1. lead bromide PbBr3 [No. 12]: r²SCAN+rVV10 electron effective mass m* 1.90 m_e
2. rubidium yttrium fluoride RbY3F10 [No. 186]: DFT (r2SCAN) electron effective mass m* 1.20 m_e
3. Ca2NAt [P63/mmc]: DFT (r2SCAN) electron effective mass m* 0.26 m_e
4. GaSi2HS [No. 160]: r²SCAN+rVV10 electron effective mass m* 0.26 m_e
5. rubidium tungsten chloride RbWCl6 [No. 15]: r²SCAN+U+rVV10 electron effective mass m* 4.20 m_e
6. ordered Sn0.5Ge0.5O2 [No. 65]: DFT (r2SCAN) electron effective mass m* 0.23 m_e
7. LiCd2GaSe4 [I-4]: r²SCAN+rVV10 electron effective mass m* 0.17 m_e
8. Li2C6H4O8S2·2H2O [No. 2]: r²SCAN+rVV10 electron effective mass m* 6.60 m_e
9. calcium iron molybdenum oxide Ca3Fe2Mo2O12 [No. 1]: r²SCAN+U electron effective mass m* 2.30 m_e
10. Ag2HgGeO4 [Fmm2]: HSE06 + spin-orbit coupling electron effective mass m* 0.26 m_e
11. InGaSeS [P-3m1]: r²SCAN+rVV10 electron effective mass m* 0.16 m_e
12. scandium aluminum chromium oxide Sc2AlCrO6 [No. 146]: r²SCAN+U electron effective mass m* 37.00 m_e
13. ErTmO2Se [P21/m]: DFT (r2SCAN) electron effective mass m* 0.76 m_e
14. Ca6Ge2O [No. 225]: DFT (r2SCAN) electron effective mass m* 0.19 m_e
15. cesium sodium molybdenum fluoride Cs2NaMo3F12 [No. 166]: r²SCAN+U electron effective mass m* 1.10 m_e
16. scandium aluminum oxide Sc3AlO6 [No. 148]: DFT (r2SCAN) electron effective mass m* 3.40 m_e